Relaxed structures from a DFT study of these cases:
- the etch step (*C)2(*CH)CH + F2(g) → (*C)2CHF + *CHF (F2 breaking the C-C dimer bond) on diamond(100)-(2×1), with one H on each dimer atom
- the etch step F2(g) → 2 F (near the surface, with no covalent bond to it), with none of the surface's bonds parted, where those two aren't free atoms, but lie 1.9 Å apart as the molecule's anion (the first reaction of F2 near the C-C dimer bond of (*C)2(*CH)CH) on diamond(100)-(2×1), with one H on each dimer atom

They can include metastable forms and reference structures, such as a clean host or a free molecule. Learned potentials proposed many of the starting structures, and made any amorphous part.

A slab (C128F2H32), relaxed in r2SCAN+rVV10 with the first 64 atoms held:
162
Lattice="10.0616 0 0 0 10.0616 0 0 0 22.5" pbc="T T F"
H 0 0.053 6
H 2.515 0.054 6
H 5.031 0.055 6
H 7.546 0.054 6
H 0 2.539 6.028
H 2.516 2.54 6.028
H 5.031 2.541 6.029
H 7.546 2.54 6.028
H 0 5.085 6
H 2.516 5.085 6
H 5.031 5.085 6.001
H 7.546 5.085 6
H 0 7.57 6.028
H 2.517 7.57 6.029
H 5.031 7.57 6.028
H 7.544 7.57 6.029
C 0 0.473 7.012
C 2.515 0.473 7.012
C 5.031 0.474 7.012
C 7.546 0.473 7.012
C 0 2.096 7.029
C 2.515 2.097 7.029
C 5.031 2.097 7.03
C 7.546 2.097 7.029
C 0 5.504 7.012
C 2.515 5.504 7.012
C 5.031 5.504 7.012
C 7.546 5.504 7.012
C 0 7.127 7.03
C 2.516 7.127 7.03
C 5.031 7.127 7.029
C 7.546 7.127 7.03
C 1.258 0.11 7.818
C 3.773 0.11 7.818
C 6.288 0.11 7.818
C 8.804 0.11 7.818
C 1.258 2.446 7.843
C 3.773 2.446 7.844
C 6.289 2.446 7.844
C 8.804 2.446 7.843
C 1.258 5.141 7.818
C 3.773 5.141 7.819
C 6.288 5.141 7.819
C 8.804 5.141 7.818
C 1.258 7.477 7.843
C 3.774 7.477 7.843
C 6.288 7.477 7.843
C 8.804 7.477 7.843
C 1.258 3.808 8.638
C 3.773 3.808 8.638
C 6.289 3.808 8.638
C 8.804 3.808 8.638
C 1.258 8.839 8.638
C 3.773 8.839 8.638
C 6.288 8.839 8.638
C 8.804 8.839 8.638
C 1.258 1.258 8.823
C 3.773 1.258 8.823
C 6.288 1.258 8.823
C 8.804 1.258 8.823
C 1.258 6.289 8.823
C 3.773 6.289 8.824
C 6.288 6.289 8.824
C 8.804 6.289 8.823
C 0.005 3.807 9.556
C 2.515 3.809 9.563
C 5.026 3.807 9.556
C 7.546 3.808 9.557
C 2.516 8.838 9.565
C 5.035 8.836 9.57
C 7.546 8.837 9.57
C 10.057 8.836 9.57
C 0.005 1.262 9.668
C 2.516 1.26 9.675
C 5.026 1.262 9.668
C 7.546 1.261 9.67
C 2.515 6.292 9.676
C 5.035 6.295 9.681
C 7.546 6.294 9.68
C 10.058 6.295 9.681
C 0.006 2.555 10.447
C 5.025 2.555 10.447
C 7.546 2.555 10.448
C 2.515 2.555 10.454
C 2.516 7.586 10.461
C 5.045 7.585 10.485
C 7.546 7.584 10.484
C 10.047 7.585 10.485
C 0.008 0.012 10.557
C 2.516 0.007 10.57
C 5.023 0.012 10.557
C 7.546 0.009 10.56
C 0.008 5.033 10.556
C 2.515 5.04 10.569
C 5.023 5.033 10.556
C 7.546 5.035 10.558
C 1.26 2.558 11.304
C 3.771 2.558 11.304
C 6.281 2.557 11.292
C 8.811 2.558 11.292
C 1.254 7.588 11.317
C 3.777 7.588 11.317
C 6.33 7.586 11.375
C 8.763 7.586 11.374
C 1.259 0.008 11.494
C 3.772 0.008 11.494
C 6.263 0.019 11.467
C 8.829 0.02 11.467
C 1.259 5.039 11.493
C 3.771 5.039 11.493
C 6.264 5.024 11.465
C 8.828 5.025 11.464
C 1.259 1.371 12.286
C 3.771 1.371 12.286
C 6.277 1.378 12.268
C 8.815 1.378 12.268
C 1.259 3.706 12.309
C 3.771 3.706 12.31
C 6.277 3.7 12.29
C 8.815 3.7 12.29
C 1.257 6.401 12.295
C 3.774 6.4 12.296
C 6.282 6.36 12.313
C 8.81 6.361 12.313
C 1.257 8.737 12.32
C 3.774 8.737 12.32
C 6.281 8.776 12.34
C 8.811 8.776 12.34
C 0.001 1.722 13.095
C 2.515 1.721 13.101
C 5.03 1.722 13.095
C 7.546 1.754 13.072
C 0.001 3.343 13.112
C 2.515 3.343 13.117
C 5.03 3.343 13.112
C 7.546 3.318 13.085
C 7.546 6.129 13.147
C 0.002 6.746 13.123
C 5.029 6.745 13.123
C 2.515 6.75 13.108
C 0.002 8.377 13.141
C 2.515 8.375 13.125
C 5.029 8.377 13.141
C 7.546 9.021 13.172
H 7.546 0.004 13.295
H 7.547 5.088 13.32
H 2.515 1.279 14.102
H 5.04 1.277 14.095
H 10.052 1.277 14.095
H 7.546 1.401 14.106
H 7.546 3.66 14.124
H 2.515 3.763 14.128
H 5.04 3.767 14.121
H 10.051 3.767 14.121
H 0.017 6.322 14.129
H 2.515 6.311 14.11
H 5.014 6.322 14.129
H 2.516 8.792 14.137
H 0.016 8.779 14.156
H 5.014 8.778 14.157
F 7.545 6.529 14.483
F 7.547 8.702 14.534

A slab (C128F2H32), relaxed in r2SCAN+rVV10 with the first 64 atoms held:
162
Lattice="10.0616 0 0 0 10.0616 0 0 0 25" pbc="T T F"
H 0 0.053 6.001
H 2.515 0.054 6
H 5.031 0.055 6
H 7.546 0.054 6
H 0 2.539 6.028
H 2.516 2.54 6.028
H 5.031 2.541 6.029
H 7.546 2.54 6.028
H 0 5.085 6
H 2.516 5.085 6
H 5.031 5.085 6.001
H 7.546 5.085 6
H 0 7.57 6.028
H 2.517 7.57 6.029
H 5.031 7.57 6.028
H 7.544 7.57 6.029
C 0 0.473 7.012
C 2.515 0.473 7.011
C 5.031 0.474 7.012
C 7.546 0.473 7.011
C 0 2.096 7.029
C 2.515 2.097 7.029
C 5.031 2.097 7.03
C 7.546 2.097 7.029
C 0 5.504 7.012
C 2.515 5.504 7.012
C 5.031 5.504 7.012
C 7.546 5.504 7.012
C 0 7.127 7.03
C 2.516 7.127 7.03
C 5.031 7.127 7.029
C 7.546 7.127 7.03
C 1.258 0.11 7.818
C 3.773 0.11 7.818
C 6.288 0.11 7.818
C 8.804 0.11 7.818
C 1.258 2.446 7.843
C 3.773 2.446 7.844
C 6.289 2.446 7.844
C 8.804 2.446 7.843
C 1.258 5.141 7.818
C 3.773 5.141 7.819
C 6.288 5.141 7.819
C 8.804 5.141 7.818
C 1.258 7.477 7.843
C 3.774 7.477 7.843
C 6.288 7.477 7.843
C 8.804 7.477 7.843
C 1.258 3.808 8.638
C 3.773 3.808 8.638
C 6.289 3.808 8.638
C 8.804 3.808 8.638
C 1.258 8.839 8.638
C 3.773 8.839 8.638
C 6.288 8.839 8.638
C 8.804 8.839 8.638
C 1.258 1.258 8.823
C 3.773 1.258 8.823
C 6.288 1.258 8.823
C 8.804 1.258 8.823
C 1.258 6.289 8.823
C 3.773 6.289 8.824
C 6.288 6.289 8.824
C 8.804 6.289 8.823
C 0 3.808 9.563
C 2.515 3.808 9.563
C 5.031 3.807 9.563
C 7.547 3.807 9.563
C 0 8.839 9.563
C 2.516 8.839 9.563
C 5.031 8.839 9.563
C 7.546 8.839 9.563
C 0 1.261 9.675
C 2.516 1.26 9.675
C 5.031 1.26 9.675
C 7.546 1.26 9.674
C 0 6.29 9.674
C 2.516 6.29 9.674
C 5.031 6.288 9.674
C 7.546 6.288 9.674
C 0 2.556 10.456
C 2.515 2.556 10.456
C 5.031 2.555 10.456
C 7.546 2.556 10.456
C 0 7.588 10.455
C 2.515 7.588 10.455
C 5.03 7.588 10.455
C 7.547 7.588 10.455
C 0 0.009 10.568
C 2.515 0.009 10.568
C 5.031 0.009 10.568
C 7.546 0.009 10.568
C 0 5.038 10.568
C 2.516 5.038 10.568
C 5.031 5.037 10.568
C 7.546 5.037 10.568
C 1.258 2.557 11.307
C 3.773 2.557 11.307
C 6.289 2.556 11.307
C 8.804 2.557 11.306
C 1.258 7.588 11.306
C 3.774 7.586 11.305
C 6.289 7.583 11.302
C 8.803 7.586 11.305
C 1.258 0.009 11.493
C 3.774 0.009 11.494
C 6.289 0.008 11.493
C 8.803 0.009 11.494
C 1.258 5.039 11.494
C 3.773 5.038 11.494
C 6.289 5.037 11.494
C 8.804 5.038 11.494
C 1.258 1.371 12.288
C 3.774 1.373 12.288
C 6.289 1.372 12.289
C 8.803 1.373 12.288
C 1.258 3.706 12.312
C 3.774 3.705 12.312
C 6.289 3.704 12.312
C 8.803 3.705 12.312
C 1.258 6.402 12.287
C 3.774 6.401 12.287
C 6.288 6.399 12.285
C 8.803 6.401 12.286
C 1.258 8.737 12.31
C 3.775 8.74 12.312
C 6.289 8.739 12.307
C 8.802 8.74 12.311
C -0.001 1.72 13.102
C 2.516 1.72 13.102
C 5.031 1.72 13.105
C 7.546 1.72 13.105
C 0 3.343 13.118
C 2.516 3.343 13.118
C 5.031 3.341 13.119
C 7.546 3.341 13.119
C -0.001 6.753 13.1
C 2.516 6.753 13.1
C 5.032 6.753 13.1
C 7.545 6.753 13.099
C 0 8.375 13.116
C 2.516 8.375 13.117
C 5.035 8.375 13.111
C 7.543 8.374 13.11
H 2.518 1.281 14.103
H 5.039 1.282 14.105
H 7.539 1.283 14.104
H 10.056 1.282 14.104
H 2.516 3.761 14.129
H 5.033 3.756 14.131
H 7.544 3.756 14.131
H 10.06 3.76 14.129
H 2.517 6.313 14.102
H 5.033 6.317 14.103
H 7.544 6.318 14.103
H 10.06 6.314 14.102
H 2.517 8.795 14.126
H 5.058 8.808 14.119
H 7.522 8.805 14.119
H 10.06 8.795 14.126
F 6.31 9.84 15.504
F 6.329 1.131 16.356

A slab (C128F2H32, net moment 0.3 μB), relaxed in r2SCAN+rVV10 with the first 64 atoms held:
162
Lattice="10.0616 0 0 0 10.0616 0 0 0 25" pbc="T T F"
H 0 0.053 6.001
H 2.515 0.054 6
H 5.031 0.055 6
H 7.546 0.054 6
H 0 2.539 6.028
H 2.516 2.54 6.028
H 5.031 2.541 6.029
H 7.546 2.54 6.028
H 0 5.085 6
H 2.516 5.085 6
H 5.031 5.085 6.001
H 7.546 5.085 6
H 0 7.57 6.028
H 2.517 7.57 6.029
H 5.031 7.57 6.028
H 7.544 7.57 6.029
C 0 0.473 7.012
C 2.515 0.473 7.011
C 5.031 0.474 7.012
C 7.546 0.473 7.011
C 0 2.096 7.029
C 2.515 2.097 7.029
C 5.031 2.097 7.03
C 7.546 2.097 7.029
C 0 5.504 7.012
C 2.515 5.504 7.012
C 5.031 5.504 7.012
C 7.546 5.504 7.012
C 0 7.127 7.03
C 2.516 7.127 7.03
C 5.031 7.127 7.029
C 7.546 7.127 7.03
C 1.258 0.11 7.818
C 3.773 0.11 7.818
C 6.288 0.11 7.818
C 8.804 0.11 7.818
C 1.258 2.446 7.843
C 3.773 2.446 7.844
C 6.289 2.446 7.844
C 8.804 2.446 7.843
C 1.258 5.141 7.818
C 3.773 5.141 7.819
C 6.288 5.141 7.819
C 8.804 5.141 7.818
C 1.258 7.477 7.843
C 3.774 7.477 7.843
C 6.288 7.477 7.843
C 8.804 7.477 7.843
C 1.258 3.808 8.638
C 3.773 3.808 8.638
C 6.289 3.808 8.638
C 8.804 3.808 8.638
C 1.258 8.839 8.638
C 3.773 8.839 8.638
C 6.288 8.839 8.638
C 8.804 8.839 8.638
C 1.258 1.258 8.823
C 3.773 1.258 8.823
C 6.288 1.258 8.823
C 8.804 1.258 8.823
C 1.258 6.289 8.823
C 3.773 6.289 8.824
C 6.288 6.289 8.824
C 8.804 6.289 8.823
C 0 3.807 9.562
C 2.515 3.807 9.562
C 5.03 3.807 9.562
C 7.546 3.807 9.562
C 0.001 8.838 9.561
C 2.517 8.838 9.561
C 5.032 8.837 9.562
C 7.547 8.837 9.561
C 0.001 1.258 9.673
C 2.516 1.258 9.673
C 5.032 1.257 9.673
C 7.547 1.257 9.673
C 0 6.288 9.673
C 2.515 6.288 9.673
C 5.031 6.287 9.674
C 7.546 6.287 9.673
C 0 2.556 10.452
C 2.515 2.556 10.452
C 5.031 2.556 10.452
C 7.546 2.556 10.452
C 0 7.587 10.452
C 2.516 7.587 10.452
C 5.031 7.587 10.452
C 7.546 7.587 10.452
C -0.001 0.008 10.566
C 2.515 0.008 10.566
C 5.03 0.008 10.566
C 7.545 0.008 10.566
C 0 5.039 10.567
C 2.516 5.039 10.567
C 5.032 5.039 10.568
C 7.547 5.039 10.567
C 1.258 2.554 11.301
C 3.773 2.554 11.3
C 6.289 2.553 11.3
C 8.804 2.554 11.3
C 1.258 7.586 11.302
C 3.774 7.585 11.302
C 6.289 7.585 11.301
C 8.804 7.585 11.301
C 1.259 0.007 11.49
C 3.774 0.007 11.49
C 6.29 0.007 11.491
C 8.805 0.007 11.49
C 1.257 5.037 11.491
C 3.773 5.037 11.492
C 6.288 5.036 11.493
C 8.803 5.037 11.492
C 1.257 1.371 12.283
C 3.775 1.372 12.28
C 6.288 1.372 12.281
C 8.8 1.372 12.281
C 1.258 3.704 12.306
C 3.776 3.704 12.307
C 6.289 3.702 12.307
C 8.802 3.704 12.307
C 1.258 6.402 12.284
C 3.775 6.403 12.284
C 6.289 6.403 12.283
C 8.803 6.403 12.283
C 1.257 8.737 12.306
C 3.775 8.737 12.305
C 6.288 8.737 12.303
C 8.8 8.737 12.305
C 2.518 1.718 13.095
C 5.031 1.715 13.098
C 7.547 1.715 13.098
C 10.06 1.718 13.095
C 2.517 3.34 13.112
C 5.032 3.333 13.114
C 7.545 3.333 13.114
C 10.06 3.34 13.112
C -0.001 6.753 13.097
C 2.517 6.753 13.097
C 5.032 6.756 13.099
C 7.546 6.756 13.098
C 2.517 8.376 13.112
C 5.033 8.378 13.114
C 7.545 8.378 13.115
C 10.06 8.375 13.112
H 2.527 1.281 14.096
H 5.062 1.283 14.098
H 7.514 1.283 14.098
H 10.05 1.281 14.096
H 5.043 3.733 14.13
H 7.536 3.734 14.13
H 2.52 3.758 14.121
H 10.058 3.758 14.121
H 2.518 6.315 14.098
H 5.035 6.319 14.1
H 7.543 6.317 14.099
H 10.06 6.315 14.098
H 2.522 8.799 14.119
H 5.059 8.823 14.112
H 7.516 8.823 14.112
H 10.054 8.799 14.119
F 6.286 0.025 15.328
F 6.288 1.932 15.764

A slab (C128F2H32), relaxed in r2SCAN+rVV10 with the first 64 atoms held:
162
Lattice="10.0616 0 0 0 10.0616 0 0 0 22.5" pbc="T T F"
H 0 0.053 6
H 2.515 0.054 6
H 5.031 0.055 6
H 7.546 0.054 6
H 0 2.539 6.028
H 2.516 2.54 6.028
H 5.031 2.541 6.029
H 7.546 2.54 6.028
H 0 5.085 6
H 2.516 5.085 6
H 5.031 5.085 6.001
H 7.546 5.085 6
H 0 7.57 6.028
H 2.517 7.57 6.029
H 5.031 7.57 6.028
H 7.544 7.57 6.029
C 0 0.473 7.012
C 2.515 0.473 7.012
C 5.031 0.474 7.012
C 7.546 0.473 7.012
C 0 2.096 7.029
C 2.515 2.097 7.029
C 5.031 2.097 7.03
C 7.546 2.097 7.029
C 0 5.504 7.012
C 2.515 5.504 7.012
C 5.031 5.504 7.012
C 7.546 5.504 7.012
C 0 7.127 7.03
C 2.516 7.127 7.03
C 5.031 7.127 7.029
C 7.546 7.127 7.03
C 1.258 0.11 7.818
C 3.773 0.11 7.818
C 6.288 0.11 7.818
C 8.804 0.11 7.818
C 1.258 2.446 7.843
C 3.773 2.446 7.844
C 6.289 2.446 7.844
C 8.804 2.446 7.843
C 1.258 5.141 7.818
C 3.773 5.141 7.819
C 6.288 5.141 7.819
C 8.804 5.141 7.818
C 1.258 7.477 7.843
C 3.774 7.477 7.843
C 6.288 7.477 7.843
C 8.804 7.477 7.843
C 1.258 3.808 8.638
C 3.773 3.808 8.638
C 6.289 3.808 8.638
C 8.804 3.808 8.638
C 1.258 8.839 8.638
C 3.773 8.839 8.638
C 6.288 8.839 8.638
C 8.804 8.839 8.638
C 1.258 1.258 8.823
C 3.773 1.258 8.823
C 6.288 1.258 8.823
C 8.804 1.258 8.823
C 1.258 6.289 8.823
C 3.773 6.289 8.824
C 6.288 6.289 8.824
C 8.804 6.289 8.823
C 0.005 3.807 9.556
C 2.515 3.809 9.563
C 5.025 3.807 9.556
C 7.546 3.807 9.557
C 2.516 8.839 9.564
C 5.036 8.837 9.571
C 7.546 8.838 9.569
C 10.056 8.837 9.571
C 0.005 1.261 9.668
C 2.516 1.26 9.674
C 5.026 1.261 9.668
C 7.546 1.261 9.669
C 2.515 6.292 9.677
C 5.035 6.294 9.682
C 7.546 6.293 9.68
C 10.057 6.294 9.681
C 0.006 2.555 10.447
C 5.025 2.555 10.447
C 7.546 2.555 10.446
C 2.515 2.555 10.455
C 2.516 7.587 10.46
C 5.046 7.584 10.486
C 7.546 7.584 10.481
C 10.047 7.584 10.486
C 0.005 0.013 10.559
C 2.516 0.008 10.569
C 5.026 0.013 10.559
C 7.546 0.012 10.56
C 0.008 5.033 10.556
C 2.515 5.04 10.571
C 5.023 5.032 10.557
C 7.546 5.033 10.558
C 1.259 2.557 11.305
C 3.772 2.557 11.305
C 6.281 2.554 11.289
C 8.812 2.554 11.289
C 1.254 7.589 11.318
C 3.777 7.589 11.318
C 6.331 7.588 11.371
C 8.762 7.588 11.371
C 1.259 0.01 11.493
C 3.772 0.01 11.493
C 6.272 0.026 11.471
C 8.821 0.026 11.471
C 1.259 5.039 11.495
C 3.772 5.039 11.495
C 6.264 5.019 11.465
C 8.828 5.02 11.465
C 1.258 1.371 12.286
C 3.773 1.371 12.286
C 6.283 1.374 12.267
C 8.809 1.374 12.267
C 1.259 3.705 12.311
C 3.772 3.705 12.311
C 6.278 3.693 12.289
C 8.815 3.693 12.289
C 1.256 6.403 12.296
C 3.775 6.403 12.296
C 6.285 6.353 12.321
C 8.808 6.354 12.32
C 1.257 8.74 12.319
C 3.774 8.74 12.319
C 6.288 8.8 12.33
C 8.804 8.8 12.329
C 2.515 1.72 13.1
C 5.033 1.719 13.094
C 7.546 1.738 13.059
C 10.059 1.719 13.094
C -0.001 3.339 13.111
C 2.515 3.342 13.118
C 5.032 3.339 13.111
C 7.546 3.3 13.079
C 0.001 6.752 13.125
C 2.515 6.753 13.109
C 5.03 6.751 13.125
C 2.515 8.378 13.125
C 5.032 8.388 13.134
C 10.06 8.388 13.134
C 7.546 6.089 13.154
C 7.546 8.737 13.167
H 7.546 5.055 13.356
H 7.547 7.838 13.71
H 2.515 1.279 14.102
H 5.047 1.273 14.093
H 10.045 1.274 14.094
H 7.546 1.374 14.072
H 7.546 3.632 14.121
H 2.515 3.761 14.129
H 5.044 3.762 14.121
H 10.047 3.762 14.121
H 0.023 6.331 14.132
H 2.515 6.314 14.111
H 5.008 6.331 14.132
H 0.011 8.797 14.147
H 2.516 8.796 14.136
H 5.019 8.797 14.147
F 7.546 9.601 14.289
F 7.546 6.477 14.552
